Calculated properties

* ordered CdS0.6Se0.4 [#160], biaxial ε_∥ = +1%, (0001) plane: Stillinger-Weber (force field) softest optical mode frequency at q = 0 (negative if unstable) 45.96 1/cm
* 1T-HfS2: PBE+D3(BJ) calculated lowest direct bandgap 1.798 eV
* ZrGeSiN4 [#8]: DFT (PBEsol) E_f -0.70 eV atom⁻¹
* CrRbSe2O8 [#164]: PBE+U magnetic moment 0.00 μB/atom